DFT results

breakdown of Mo(PF3)6 already adsorbed on molybdenum (110) into Mo(PF3)5* and PF3* by harmonic transition-state theory on RPBE//rev-vdW-DF2 (remark: only an estimate, as no saddle converged; a reactant or product has no intact minimum; further bonds break past the saddle) → log10 of the reactive uptake coefficient per gas-surface collision at T = 300 °C -28.0